{"compound": "Ca₃Cu₂Hg₂P₄", "space_group": "P-3m1", "method": "DFT-HSE06", "theoretical band gap [eV]": 0.8}